Computed values

| Formula | Space group | Case | Method | Volume [Å³ per atom] |
|---|---|---|---|---|
| Co₂Ni₂Al₃ | R3̄m, #166 | biaxial ε_∥ = +2.4%, (0001) plane | PET-OMat-S (machine-learned potential) | 12.8 |